Simulation summary

## InAl₂NP₂ [I4̄m2], -4.5% uniaxial strain along [001], other dimensions held
TPSSh results
calculated band gap: 1.27 eV

## SrPdF6 [Fm-3m], +1% biaxial strain in the (001) plane
HSEsol results
calculated band gap: 4.63 eV

## CoNiW₂P₄ [P3̄m1]
OFR2 results
calculated band gap: 0.00 eV

## tungstenite (WS₂) [P6₃/mmc]
evGW0@r2SCAN results
calculated band gap: 1.52 eV
measured: band gap 1.35 eV (2H, bulk)

## HfNi₆Al [P6̄m2], on the lattice of HfNi6Sn
HSE results
calculated band gap: 0.00 eV

## LaZrSbO₆ [P312]
DD-r2SCANH results
calculated band gap: 6.22 eV

## Al₃PAsSb [Cm]
r2SCANh results
calculated band gap: 1.45 eV

## ZrAl3-type Pd₃In
optB86b-vdW results
calculated band gap: 0.00 eV